Computed values

Crystal	Space group	System	Functional	Remark	Result
tetragonal strontium titanium trioxide	No. 140	Al_Ti-Hᵢ, q = +1, S = 1/2, approximately C1 symmetry	HSE06	some of the distortion may be the host's own	N↑ − N↓ summed over all Al atoms -0.01 electrons; N↑ − N↓ summed over all H atoms -0.01 electrons; N↑ − N↓ summed over all O atoms 1.05 electrons; N↑ − N↓ summed over all Sr atoms -0.01 electrons; N↑ − N↓ summed over all Ti atoms -0.02 electrons
reaction TiI4* + Si* → TiI3* + SiI* on Si/Ti-terminated C54-TiSi2(131) (axes a < b < c)	-	-	harmonic transition-state theory on r2SCAN+rVV10//rev-vdW-DF2	the same calculation in rev-vdW-DF2 missed its lab check on barriers; a lower path, on which other bonds change too, may exist	base-10 logarithm of the per-site forward rate constant in s⁻¹ at 200 °C and unit coverages -4.7; base-10 logarithm of the per-site forward rate constant in s⁻¹ at 300 °C and unit coverages -1.7; base-10 logarithm of the per-site forward rate constant in s⁻¹ at 400 °C and unit coverages 0.4; log10(k_rev/s⁻¹) at 300 °C, per site at unit coverages -2.7
zinc-blende SiGe	F-43m	B on Ge's site next to a vacancy of Si, an ordered alloy, charge +1, C3v symmetry, local vibrational mode: the highest of 4, 2-fold degenerate	r2SCAN	-	harmonic vibrational frequency shift on substituting ¹⁰B for the defect's ¹¹B 26.1 cm^-1
α-Al₂O₃(0001), clean to start with, with oxygen replaced by 2 fluorine atoms at 2.9 per nm²	-	recoil ejection of F from the surface, F knocked outward at 0° to the surface normal, starting 0.32 Å below the highest atom, 2 F-Al bonds to the substrate, 1.37 nm² supercell at 0 K	r2SCAN molecular dynamics	not checked against measurements; the fragment may still share charge with the slab where its flight was stopped	outward kinetic energy of the emitted fluorine atom far from the surface, estimated for a recoil of 10.07 eV 0.39 eV
a-TiSi₂O₆	-	one Cl2 molecule, at one cell's bottleneck, in a ring of 7 Si and 7 O atoms, centred 1.69 Å from the nearest atom of the undisturbed glass, closest contact Cl to O 2.75 Å	PBE0-D3(BJ) on r2SCAN+rVV10 geometries	not checked against measurements; a learned potential made the glass; for the intact gas, which may also react with the glass	overall permeation barrier along the optimal minimum-energy path (MEP) through the glass, referenced to the isolated gas species 1.76 eV; percolation barrier for diffusion through the glass, measured from the deepest site 2.41 eV
TaN	P-62m	ε-phase structure, in tension along [2-1-10], other stresses relaxed	PBEsol	-	Cauchy stress at 21.6% tensile strain 56.7 GPa
pristine TiN(100)	-	O atom (bonded to C, and to Ti of the surface) of intact adsorbed HCHO, adsorbate coverage of 0.86 per nm²	r2SCAN ΔSCF on r2SCAN+rVV10 geometries	not checked against measurements	BE(O 1s) + Φ(adsorbate-free surface) − BE(O 1s, O bonded to C in HCHO gas) -6.19 eV; O 1s BE shift, initial-state part (adsorbate-free surface WF added, reference: O bonded to C in gas-phase HCHO) -1.83 eV; electronic relaxation part of the work-function-corrected oxygen 1s XPS shift vs. O attached to C in HCHO vapour (Φ of the adsorbate-free surface added) -4.36 eV
monoclinic hafnium(IV) oxide	-	S_O-W_Hf, q = +1, S = 1/2, 4-fold coordinated O site with a mean Hf–O distance of 2.20 Å, approximate C1 symmetry	PBEsol on HSE06 geometries	-	N↑ − N↓ summed over all Hf atoms 0.07 electrons; N↑ − N↓ summed over all O atoms 0.22 electrons; N↑ − N↓ summed over all S atoms 0.04 electrons; N↑ − N↓ summed over all W atoms 0.66 electrons
nickel monoaluminide (NiAl)	No. 221	random distribution of Ga on the Al sublattice, Al-site fraction 50%, overall site fraction 25.0/100	PBEsol	-	typical nearest-neighbor distance d(Al–Al) 2.85 Å; typical separation of Al from its nearest Ga neighbour 2.85 Å; typical separation of Al from its nearest Ni neighbour 2.47 Å; typical nearest-neighbor distance d(Ga–Ga) 2.88 Å; typical separation of Ga from its nearest Ni neighbour 2.47 Å; typical nearest-neighbor distance d(Ni–Ni) 2.85 Å
amorphous Ga-Zn oxide (Ga:Zn = 1:5)	-	Zn atom (bonded to 4 O; 3.45 Å from the defect) at interstitial H (charge -1; as H on metal; nearest metals Zn at 1.6 Å, Zn at 1.7 Å, Ga at 3.3 Å, Zn at 3.4 Å and Zn at 3.5 Å)	LAK on r2SCAN geometries	such values missed their lab check; a learned potential made the glass; usually not the lowest form at this charge; includes a lasting rearrangement of the glass; the sign means little, as η is near 1	⁶⁷Zn quadrupole coupling C_Q (eQV_zz/h) 23.0 MHz
gas-phase reaction SiF₂(CH₃)₂ + HF → SiF₃CH₃ + CH₄	-	-	ωB97X-D3(BJ)	-	molar activation entropy from infinitely separated reactants along the singlet reaction path at 1 bar and 298 K -143.8 J/(mol K); zero-point energy correction to the activation enthalpy from separated reactants (singlet pathway) 0.8 kJ mol⁻¹
tungsten monocarbide (WC)	No. 187	vacancy-mediated Pt diffusion, replacing tungsten, with a tungsten-site vacancy as its partner	r2SCAN	-	Bader charge on Pt in the most stable configuration 0.10 e; magnetic moment of the platinum atom in the minimum-energy configuration 0 Bohr magnetons; ground-state relaxation volume -1.5 Å^3; shortest Pt-C distance in the lowest-energy state 2.17 Å
dissociation of adsorbed CH₃CH₂OH into CH₃CHOH* and H* on Ru(0001) carrying 0.6 p-cymene per nm²	-	1.59 nm² cell, cymene: p-cymene	rev-vdW-DF2	this method missed its lab check on clean surfaces' barriers	forward activation barrier from the adsorbed reactant 0.64 eV; reverse barrier referenced to the products adsorbed separately 0.78 eV
Sc/W-codoped Hf₀.₅Zr₀.₅O₂ in the antipolar Pbca phase, 6.25 cation% Sc and 3.12 cation% W	-	fully relaxed Zr₁₅Hf₁₄Sc₂WO₆₄ supercell, one special quasi-random structure	PBEsol	not checked against measurements	energy relative to the polar orthorhombic Pca2_1 phase -11.5 meV per formula unit
amorphous In-Ga-O with In:Ga = 1:5	-	10 O atoms (those within 4 Å of the defect) at an O vacancy (charge +2; the missing O was bonded to 3 Ga; nearest metals Ga at 1.6 Å, Ga at 2.4 Å, Ga at 3.1 Å, In at 3.3 Å and Ga at 3.6 Å)	r2SCAN	not checked against measurements; a learned potential made the glass; includes a lasting rearrangement of the glass; without the cell's charged background, about 0.2 eV higher per unit of positive charge	mean initial-state chemical shift in O 1s binding energy with respect to the same sites in the defect-free host -0.03 eV
P42/nmc tetragonal HfO₂, Tb on 18.8% of cation sites, compensating O vacancies on 4.69% of O sites	-	fully relaxed Hf₂₆Tb₆O₆₁ supercell, one special quasi-random structure	PBEsol	not checked against measurements; the tetragonal cell is distorted, and is tetragonal only on average; nearer to cubic than to tetragonal	orientationally averaged ε_∞ 5.01